Calculated properties

InGa2N3 in I-4m2, #119, +1% (001) biaxial strain / GFN1-xTB (tight binding) (remark: without LO-TO splitting) / top optical phonon 465 cm-1
SnSiO4 in Cmmm, #65 / GGA-PBE (remark: without LO-TO splitting) / top optical phonon 801 cm-1
CuPt-ordered Ga2AsSb in R3m / GGA-PBEsol (remark: without LO-TO splitting) / top optical phonon 250 cm-1
B2NP in R3m, +1.5% biaxial strain in the (0001) plane, other dimensions held / GGA-PBE (remark: without LO-TO splitting) / top optical phonon 953 cm-1
AgZn in Pm-3m, #221, with the lattice vectors of HfZn / GGA-PBEsol (remark: without LO-TO splitting) / top optical phonon 111 cm-1
CoCu3Al4 in P3m1 / PET-OMat-S (machine-learned potential) (remark: without LO-TO splitting) / top optical phonon 323 cm-1
B2 CoAl, uniaxial strain ∥ [111]: +1.5% / EAM (force field) (remark: without LO-TO splitting) / top optical phonon 376 cm-1
YGaO3 in P3m1, #156 / GGA-PBE (remark: without LO-TO splitting) / top optical phonon 666 cm-1
MgPt2 in Fd-3m, #227, with the lattice vectors of NaPt2 / GGA-PBE (remark: without LO-TO splitting) / top optical phonon 238 cm-1
L12 Ni3Ge in Pm-3m, #221 / DFT-LDA (remark: without LO-TO splitting) / top optical phonon 308 cm-1
LaN in P63mc, on the lattice of AcN / GGA-PBEsol (remark: without LO-TO splitting) / top optical phonon 383 cm-1
alpha-PbO / PBE+D3 (remark: without LO-TO splitting) / top optical phonon 382 cm-1